Q: What does r²SCAN give for ZrSeTe (P3m1)?
A: The mean density of states in a window of roughly ±0.2 eV centred on EF is 0.184 states/eV per atom and the avg. Fermi velocity vF is 3.949 10⁵ m/s.

Q: What does GGA-PBE give for the (0 0 1) surface plane of pyrite-type PdSb2 (d_slab = 9.8 Å)?
A: The work function is 4.38 eV.